DFT results

Ru5Ir (R32) was studied in GGA-PBEsol, where its bulk modulus B equals 357 GPa.